tetragonal O4 Rh1 Ta1 (space group I4_1md, #109) (temperature: 300) was studied in Boltzmann equation in PET-MAD, on a structure that the potential relaxed and DFT didn't, where its relative coherence contribution to the lattice thermal conductivity at 300 K (BTE, machine-learned potential) equals 2 %, its 4ph share of the total scattering rate of heat-carrying phonons at 300 K (phonon BTE with an ML potential) equals 4 % and its Λ50 at 300 K (phonon BTE, MLIP) equals 70.2 nm.
YTa3S6 (space group R32) (temperature: 300) was studied in Boltzmann equation in PET-MAD, on a structure that the potential relaxed and DFT didn't, where its relative coherence contribution to the lattice thermal conductivity at 300 K (BTE, machine-learned potential) equals 1 %, its 4ph share of the total scattering rate of heat-carrying phonons at 300 K (phonon BTE with an ML potential) equals 18 % and its Λ50 at 300 K (phonon BTE, MLIP) equals 74.9 nm.